Simulation summary

Q: What does DFT-r2SCAN give for Ba2RhPtGe [P4/nmm, #129]?
A: The density of states at the Fermi level is 0.36 per eV per atom.

Q: What does DFT-r2SCAN give for MoRu4Ga3 [I4/mmm, #139]?
A: The density of states at the Fermi level is 0.27 per eV per atom.

Task: estimate the DFT-r2SCAN result for Y6Ir2Sn [Immm, #71].
Answer: density of states at the Fermi level 0.55 per eV per atom

Task: estimate the DFT-r2SCAN result for Rh13Al2 [P-1].
Answer: density of states at the Fermi level 1.00 per eV per atom

Task: estimate the DFT-r2SCAN result for Pd13Se2 [P-1].
Answer: density of states at the Fermi level 0.81 per eV per atom

Q: What does DFT-r2SCAN give for K2Pd3Tl [R-3m]?
A: The density of states at the Fermi level is 0.27 per eV per atom.

Task: estimate the DFT-r2SCAN result for CaPt3Ge [P4mm, #99].
Answer: density of states at the Fermi level 0.23 per eV per atom

Task: estimate the DFT-r2SCAN result for Zr2ZnIn [P4/mmm, #123].
Answer: density of states at the Fermi level 0.88 per eV per atom

Q: What does DFT-r2SCAN give for LaMnNiP2 [I-4m2, #119]?
A: The density of states at the Fermi level is 0.33 per eV per atom.

Q: What does DFT-r2SCAN give for V6RuIr [Amm2, #38]?
A: The density of states at the Fermi level is 0.57 per eV per atom.

Q: What does DFT-r2SCAN give for YBi2WO8 [Cmmm, #65]?
A: The density of states at the Fermi level is 0.29 per eV per atom.

Task: estimate the DFT-r2SCAN result for La6Fe2Zn [Immm, #71].
Answer: density of states at the Fermi level 0.82 per eV per atom

Q: What does r2SCAN+rVV10 give for GeTeSe [C2/m]?
A: The density of states at the Fermi level is 0.46 per eV per atom.

Q: What does DFT-r2SCAN give for Mo2IrB2 [Pnnm]?
A: The density of states at the Fermi level is 0.47 per eV per atom.

Q: What does DFT-r2SCAN give for MgZnIn2 [R-3m, #166]?
A: The density of states at the Fermi level is 0.31 per eV per atom.

Q: What does DFT-r2SCAN give for Y5CSe4 [I4/m]?
A: The density of states at the Fermi level is 0.43 per eV per atom.

Q: What does DFT-r2SCAN give for CaCu2 [P6/mmm]?
A: The density of states at the Fermi level is 0.39 per eV per atom.

Q: What does DFT-r2SCAN give for Hf3TiV8 [Cm, #8]?
A: The density of states at the Fermi level is 1.43 per eV per atom.

Task: estimate the DFT-r2SCAN result for Ni8Pt2Sb [C2/m, #12].
Answer: density of states at the Fermi level 1.17 per eV per atom

Task: estimate the DFT-r2SCAN result for Sr4PtAg [C2/c].
Answer: density of states at the Fermi level 0.61 per eV per atom

Task: estimate the DFT-r2SCAN result for Y2NiAl2 [Immm, #71].
Answer: density of states at the Fermi level 0.81 per eV per atom

Q: What does DFT-r2SCAN give for Sc6Ni2Sb [Immm, #71]?
A: The density of states at the Fermi level is 0.76 per eV per atom.

Task: estimate the DFT-r2SCAN result for Mg3Pd2Sn2 [C2/m, #12].
Answer: density of states at the Fermi level 0.29 per eV per atom

Q: What does DFT-r2SCAN give for TiTaMoRu [F-43m, #216]?
A: The density of states at the Fermi level is 0.87 per eV per atom.